1. Ge2P2Te, sheet, two layers, parallel, P over P: PBE+D3(BJ) cell length a 3.598 angstrom, nearest-neighbor distance averaged over all atoms 2.379 angstrom, geometric thickness (center to center of the outermost atoms) 19.00 angstrom, vertical separation of the two layer centers 10.85 angstrom
2. WS2 (tungsten disulfide), two-dimensional (2D) nanosheet, parallel bilayer, S-on-W stacking: PBE+D3(BJ) cell length a 3.158 angstrom, nearest-neighbor distance averaged over all atoms 2.409 angstrom, geometric thickness (center to center of the outermost atoms) 9.219 angstrom, vertical separation of the two layer centers 6.068 angstrom
3. CdNiO2 (space group P3m1): DFT (LDA) cell length a 3.255 angstrom, lattice constant c 5.521 angstrom, theoretical density 6.659 g/cm^3, nearest-neighbor distance averaged over all atoms 1.950 angstrom, average distance from Ni to its 4 nearest neighbors 1.917 angstrom
4. NaInI4 (sodium tetraiodoindate) (space group P3m1): PBE+D3(BJ) cell length a 4.329 angstrom, lattice constant c 12.81 angstrom, theoretical density 5.155 g/cm^3, nearest-neighbor distance averaged over all atoms 3.091 angstrom, average distance from Na to its 6 nearest neighbors 3.122 angstrom
5. GaAlNAs (space group P3m1): DFT-PBEsol cell length a 3.565 angstrom, lattice constant c 5.991 angstrom, theoretical density 4.675 g/cm^3, nearest-neighbor distance averaged over all atoms 2.060 angstrom, average distance from Al to the nearest atom 1.881 angstrom
6. WSe2, sheet, two layers, turned 180°, Se over a hollow: rev-vdW-DF2 cell length a 3.303 angstrom, nearest-neighbor distance averaged over all atoms 2.545 angstrom, geometric thickness (center to center of the outermost atoms) 10.03 angstrom, vertical separation of the two layer centers 6.662 angstrom
7. NaBiTe2 (space group P3m1): DFT-PBE cell length a 5.331 angstrom, lattice constant c 6.824 angstrom, theoretical density 4.816 g/cm^3, nearest-neighbor distance averaged over all atoms 2.968 angstrom, average distance from Te to its 4 nearest neighbors 3.100 angstrom
8. PtS2 (platinum disulfide), two-dimensional (2D) nanosheet: PBE+D3(BJ) cell length a 3.537 angstrom, nearest-neighbor distance averaged over all atoms 2.390 angstrom, geometric thickness (center to center of the outermost atoms) 2.483 angstrom
9. WSTe (space group P63mc): PBE+D3(BJ) cell length a 3.319 angstrom, lattice constant c 12.84 angstrom, theoretical density 9.316 g/cm^3, nearest-neighbor distance averaged over all atoms 2.523 angstrom, average distance from W to its 6 nearest neighbors 2.572 angstrom
10. MoRe3 (space group P-6m2): DFT-PBEsol cell length a 2.754 angstrom, lattice constant c 8.998 angstrom, theoretical density 18.39 g/cm^3, nearest-neighbor distance averaged over all atoms 2.726 angstrom, average distance from Mo to its 12 nearest neighbors 2.774 angstrom
11. ZrSnS3Se (space group P3m1): PBE+D3(BJ) cell length a 3.680 angstrom, lattice constant c 11.78 angstrom, theoretical density 4.630 g/cm^3, nearest-neighbor distance averaged over all atoms 2.591 angstrom, average distance from Zr to its 6 nearest neighbors 2.620 angstrom
12. InGaTe2, sheet, two layers, parallel, Te over Te: PBE+D3(BJ) cell length a 4.174 angstrom, nearest-neighbor distance averaged over all atoms 2.690 angstrom, geometric thickness (center to center of the outermost atoms) 14.72 angstrom, vertical separation of the two layer centers 9.391 angstrom
13. InGaSSe, two-dimensional (2D) nanosheet: r2SCAN+D3(BJ) cell length a 3.803 angstrom, nearest-neighbor distance averaged over all atoms 2.491 angstrom, geometric thickness (center to center of the outermost atoms) 4.969 angstrom
14. MoTe2 (molybdenum ditelluride), two-dimensional (2D) nanosheet, parallel bilayer, Te-on-Te stacking: rev-vdW-DF2 cell length a 3.529 angstrom, nearest-neighbor distance averaged over all atoms 2.729 angstrom, geometric thickness (center to center of the outermost atoms) 11.43 angstrom, vertical separation of the two layer centers 7.802 angstrom
15. CdCl2 (cadmium chloride), two-dimensional (2D) nanosheet: PBE+D3(BJ) cell length a 3.834 angstrom, nearest-neighbor distance averaged over all atoms 2.652 angstrom, geometric thickness (center to center of the outermost atoms) 2.920 angstrom
16. NbWS2Te2 (space group P3m1): PBE+D3(BJ) cell length a 3.391 angstrom, lattice constant c 12.75 angstrom, theoretical density 7.793 g/cm^3, nearest-neighbor distance averaged over all atoms 2.547 angstrom, average distance from S to its 3 nearest neighbors 2.441 angstrom
17. WSeTe, two-dimensional (2D) nanosheet: PBE+D3(BJ) cell length a 3.390 angstrom, nearest-neighbor distance averaged over all atoms 2.604 angstrom, geometric thickness (center to center of the outermost atoms) 3.513 angstrom
18. In2SeS, sheet, two layers, turned 180°, S over In: PBE+D3(BJ) cell length a 3.947 angstrom, nearest-neighbor distance averaged over all atoms 2.596 angstrom, geometric thickness (center to center of the outermost atoms) 13.53 angstrom, vertical separation of the two layer centers 8.247 angstrom
19. ScSbSe2Te, sheet, two layers, parallel, Te over a deeper Se: PBE+D3(BJ) cell length a 3.988 angstrom, nearest-neighbor distance averaged over all atoms 2.803 angstrom, geometric thickness (center to center of the outermost atoms) 16.40 angstrom, vertical separation of the two layer centers 9.627 angstrom
20. MoS2 (molybdenum disulfide), two-dimensional (2D) nanosheet, 2L, θ = 0°, S-over-hollow registry: PBE+D3(BJ) cell length a 3.152 angstrom, nearest-neighbor distance averaged over all atoms 2.401 angstrom, geometric thickness (center to center of the outermost atoms) 9.158 angstrom, vertical separation of the two layer centers 6.024 angstrom
21. InGaS2, sheet, two layers, turned 180°, S over S: PBE+D3(BJ) cell length a 3.725 angstrom, nearest-neighbor distance averaged over all atoms 2.445 angstrom, geometric thickness (center to center of the outermost atoms) 13.53 angstrom, vertical separation of the two layer centers 8.587 angstrom
22. InGaSb2 (space group P3m1): DFT-PBEsol cell length a 4.454 angstrom, lattice constant c 7.351 angstrom, theoretical density 5.628 g/cm^3, nearest-neighbor distance averaged over all atoms 2.698 angstrom, average distance from In to its 4 nearest neighbors 2.788 angstrom
23. InScSTe2, sheet, two layers, turned 180°, S over a deeper Te: PBE+D3(BJ) cell length a 4.057 angstrom, nearest-neighbor distance averaged over all atoms 2.750 angstrom, geometric thickness (center to center of the outermost atoms) 15.88 angstrom, vertical separation of the two layer centers 9.347 angstrom
24. Bi3N4, two-dimensional (2D) nanosheet, parallel bilayer, N-on-Bi stacking: PBE+D3(BJ) cell length a 3.569 angstrom, nearest-neighbor distance averaged over all atoms 2.323 angstrom, geometric thickness (center to center of the outermost atoms) 17.64 angstrom, vertical separation of the two layer centers 9.717 angstrom